We ran revTPSS on silicon at the arsenic position (SiAs) in Al3P2As (P3m1) (1 in 4) (remark: doubtful: the moment doesn't fit the electron count, so bands are partly filled on this k-mesh) and found that its theoretical largest eigenvalue gap in the neighborhood of the Fermi level is 0.666 eV and its theoretical highest occupied to lowest unoccupied eigenvalue gap is 0.000 eV.
When Ta substituting for Sn in CaLa2SnO6 (R-3) (1 in 4) is calculated with DD-PBE0, the theoretical largest eigenvalue gap in the neighborhood of the Fermi level is 3.988 eV, the theoretical highest occupied to lowest unoccupied eigenvalue gap is 2.257 eV, the net μ_spin per cell is 1 μB and the maximum spin magnetic moment on a single atom is 0.554 μB.
We ran HSE06 on a neutral vacancy on the copper sublattice (VCu) (site 3 of 3) in popovite (Cu5As2O10) (34-atom cell) and found that its theoretical largest eigenvalue gap in the neighborhood of the Fermi level is 1.694 eV, its theoretical highest occupied to lowest unoccupied eigenvalue gap is 1.694 eV, its net μ_spin per cell is 7 μB and its maximum spin magnetic moment on a single atom is 0.777 μB.
Experiment gives undoped CuInS2 (phase not stated) a band gap of 1.45 eV (photocathode material). When Pb substituting for In in CuAu-ordered CuInS2 (P-4m2) (1 in 8) is calculated with PBEsol+D3(BJ), the theoretical largest eigenvalue gap in the neighborhood of the Fermi level is 0.466 eV and the theoretical highest occupied to lowest unoccupied eigenvalue gap is 0.000 eV.
We ran PBEsol on a neutral arsenic antisite on the phosphorus site (AsP) in Ga3PAs2 (C222_1) (24-atom cell) and found that its theoretical largest eigenvalue gap in the neighborhood of the Fermi level is 0.819 eV and its theoretical highest occupied to lowest unoccupied eigenvalue gap is 0.819 eV.
We ran PBEsol on copper at the germanium position (CuGe) in Zr3GeO8 (I-42m) (1 in 4) and found that its theoretical largest eigenvalue gap in the neighborhood of the Fermi level is 3.245 eV and its theoretical highest occupied to lowest unoccupied eigenvalue gap is 0.328 eV.
We ran HSE06 on a neutral arsenic antisite on the germanium site (AsGe) in AgGeAsO5 (C2/c) (32-atom cell) (remark: doubtful) and found that its theoretical largest eigenvalue gap in the neighborhood of the Fermi level is 1.387 eV.
We ran PBEsol0 on NbS2F2 (P-1) and found that its theoretical largest eigenvalue gap in the neighborhood of the Fermi level is 3.358 eV and its theoretical highest occupied to lowest unoccupied eigenvalue gap is 3.358 eV.